Crystal	Case	Method	Remark	Result
bare GaN(10-10) following chlorine adsorption, 2.0 × 10¹⁴ cm⁻² Cl added	0.99 nm² cell	r²SCAN+rVV10	from a provisional projection	avg. ICOHP (Ga–N back bonds, intact), before modification, surface Ga binding 1 added Cl -6.69 eV; final-state average ICOHP of the unbroken back bonds to N of surface Ga atoms having 1 added Cl neighbors -5.61 eV
bare TiN(100) following sulfur adsorption, 16.8 × 10¹⁴ cm⁻² S added	0.71 nm² cell	r²SCAN+rVV10	a rebuilt layer, which a real surface needn't reach; from a provisional projection; the slab may be too thin	average ICOHP of the intact Ti–N back bonds before surface modification (lifted surface Ti bonded to 3 added S) -3.39 eV; post-modification average ICOHP of the intact back-bonds to N from a raised surface Ti coordinated to 3 added S -4.06 eV
β-Si3N4(10-10) with 4.5 NH2 and 4.5 NH per nm², after replacing 0.8 NH2 per nm² by Cl	1.32 nm² cell	r²SCAN+rVV10	from a provisional projection	avg. ICOHP (Si–N back bonds, intact), before modification, surface Si binding 1 added Cl -8.15 eV; final-state average ICOHP of the unbroken back bonds to N of surface Si atoms having 1 added Cl neighbors -8.34 eV
HCl/AlN(10-10) (9.7 molecules nm⁻² adsorbed on the clean surface)	0.93 nm² cell	r²SCAN+rVV10	a rebuilt layer, which a real surface needn't reach; from a provisional projection	avg. ICOHP (Al–N back bonds, intact), before modification, surface Al binding 1 added Cl -6.41 eV; final-state average ICOHP of the unbroken back bonds to N of surface Al atoms having 1 added Cl neighbors -5.37 eV